Computed values

formula & space group & method & result \\
\hline
Sn5Te4Se & R-3m & vdW-DF-cx & mean atomic volume 30.5 A^3/atom \\
orthorhombic NbAgCs₂S₄ & Fddd, orthorhombic & r2SCAN+rVV10 & crystallographic density Dx 3.89 g/cm3; energy relative to the most stable decomposition products -35 meV atom⁻¹; atomisation energy per atom 4.21 eV/atom \\
(101̄0)-oriented hexagonal Zn₃Zr surface & P6₃/mmc, hexagonal & RPBE & adsorption energy of atomic hydrogen at the GGA-RPBE level -0.21 eV \\
(011)-oriented monoclinic Ba₂GeSb₂ surface & P2₁/c, monoclinic & r2SCAN+rVV10 & surface energy 0.59 J m⁻² \\